Zr2Ti3NbN6 [P3m1], Hf substituting for Zr (site 1 of 2), 1 in 8
functional: DFT-LDA
remark: doubtful: it includes the strain energy of another functional's geometry
substitution energy E_sub: -0.07 eV